BaPbTi2O6 (#25) (under biaxial strain of +3% in the (001) plane) was studied in SCAN, where its calculated minimum direct band gap equals 2.362 eV.